Simulation summary

Fe8Co (space group No. 139) was studied in r2SCAN, where its Co local moment equals 1.91 μB. Within r2SCAN, MgTiNiCu (space group No. 216) is found to have a plasma energy ħω_p of 4.58 eV, a root-mean-square Fermi velocity of 3.76 ×10⁵ m/s and a ρ·λ of 9.17 ×10⁻¹⁶ Ω m². Within r2SCAN, Sr2La3PaN6 (space group C2/m) is found to have a mean Bader charge on strontium atoms of 1.45 e, a mean Bader charge on lanthanum atoms of 1.79 e, a mean Bader charge on protactinium atoms of 2.46 e and a mean Bader charge on nitrogen atoms of -1.79 e. MgCuAu14 (space group No. 123) was studied in r2SCAN, where its Cu 3d PDOS at E_F (states/eV/Cu atom) equals 0.076 and its Au 5d PDOS at E_F (states/eV/Au atom) equals 0.083.